N on Ga's site in wurtzite GaN in P63mc (charge +3, spin 1/2, about Cs symmetry, nucleus: N with 4 Ga at 1.93 to 1.96 Å, 2.98 Å from the atom with the most spin, mean of 2 alike) was studied in r2SCAN on HSE06 geometries (remark: in a test radical the isotropic part was over 25% off the all-electron value), where its isotropic ¹⁴N hyperfine coupling a equals 5.05 MHz and its axial ¹⁴N hyperfine coupling b (A∥ = a + 2b) equals 2.75 MHz. Within PBEsol on HSE06 geometries, a substitutional As impurity at the N site in beta-Si₃N₄ (charge -1, spin 1/2, on the N site with 3 Si at a mean 1.74 Å, about C1 symmetry, nucleus: N with 3 Si at 1.71 to 1.76 Å, 1.76 Å from the atom with the most spin) (remark: this charge is never the stable one) is found to have an isotropic ¹⁴N hyperfine coupling a of 76.2 MHz, an axial ¹⁴N hyperfine coupling b (A∥ = a + 2b) of 3.34 MHz and a net spin on the atom (in its Voronoi cell) of 0.092 electrons. A substitutional P impurity at the Si site paired with a H interstitial defect in sinoite (Si₂N₂O) (charge +1, spin 1/2, about C1 symmetry, nucleus: N with 3 Si at 1.71 to 1.74 Å, 2.54 Å from the atom with the most spin) was studied in hybrid DFT (HSE06) (remark: this charge is never the stable one), where its isotropic ¹⁴N hyperfine coupling a equals 6.26 MHz, its axial ¹⁴N hyperfine coupling b (A∥ = a + 2b) equals 1.97 MHz, its quadrupole coupling eQVzz/h of ¹⁴N equals -2.27 MHz, its field-gradient asymmetry η equals 0.12, its net spin on the atom (in its Voronoi cell) equals 0.031 electrons and its net s spin on the atom (in its PAW sphere) equals 0.002 electrons. Within r2SCAN on HSE06 geometries, a N-on-Al antisite in wurtzite AlN (charge -3, spin 1/2, about C1 symmetry, nucleus: N with 1 N at 1.34 Å and 2 Al at 1.81 Å, 1.34 Å from the atom with the most spin) (remark: in a test radical the isotropic part was over 25% off the all-electron value) is found to have an isotropic ¹⁴N hyperfine coupling a of 22.9 MHz and an axial ¹⁴N hyperfine coupling b (A∥ = a + 2b) of 21.1 MHz.